Computed values

[HSE06 ΔSCF on r²SCAN+rVV10 geometries] bare α-Al2O3(0001), surface Al atom (bonded to 5 O; 1.5 Å below the adsorbate-free surface's top heavy atom) beside reacted SiMe3(OMe) (split into C3H9OSi (on Al and O) and CH3 (on Al)), coverage 0.73 per nm² (remark: its lab check passed, but had no case like this; its calibration, in a metal, may not carry over; other products may be lower): core-level Al 2p3/2 binding energy (from the vacuum level of the adsorbate-free surface, calibrated to one measured line) = 78.82 eV